Calculated properties

- AgCu2Sn (space group Pmm2), -1.5% uniaxial strain along [001]: PET-OMat-S (machine-learned potential) volume per atom 16.2 Å³ per atom
- W3Mo5N8 (space group Pmm2), Pmm2 order with 56% unlike pairs: DFT (PBEsol) (remark: doubtful: it includes the strain energy of another functional's geometry) E_f -0.56 eV atom⁻¹
- orthorhombic ordered Mg0.375Zn0.625O (space group Imm2): CHGNet 0.3.0+D3(BJ) (machine-learned potential) volume per atom 12.5 Å³ per atom
- Rh2NiCu (space group Cm), +0.75% uniaxial strain along [100]: DFT (LDA) calculated band gap E_g 0.00 eV